We ran DFT (r2SCAN) on an O atom (bonded to 1 Ga and 3 Zn; 3.03 Å from the defect) at an O vacancy holding two H (charge +2; as one H on metal and a hydroxyl; the missing O was bonded to 1 In, 1 Ga and 2 Zn; nearest metals Ga at 1.8 Å, In at 2.1 Å, Zn at 2.4 Å, Zn at 2.5 Å and In at 3.5 Å) in non-crystalline InGaZnO4 formed by cooling at 270 kelvin per picosecond (remark: such values missed their lab check; a learned potential made the glass; the sign means little, as η is near 1) and found that its ¹⁷O quadrupole coupling C_Q (eQV_zz/h) is 2.69 MHz and its EFG asymmetry parameter η is 0.91.